Computed values

hybrid DFT (HSE06) run on cubic diamond (carbon), complex of substitutional aluminum and substitutional aluminum, charge +1, spin 1/2, about Cs symmetry, nucleus: Al with 6 C at 1.86 to 2.30 Å and 1 Al at 2.19 Å, part of the defect, 1.94 Å from the atom with the most spin finished: ²⁷Al quadrupolar coupling constant = -14.6 MHz, nuclear quadrupole coupling asymmetry η = 0.31, N↑ − N↓ in the atom's Voronoi cell = 0.051 electrons, PAW-sphere s spin population of the atom = -0.007 electrons, integrated p spin density inside the atomic PAW sphere = 0.032 electrons, d contribution to the site's PAW-sphere spin magnetisation = 0.031 electrons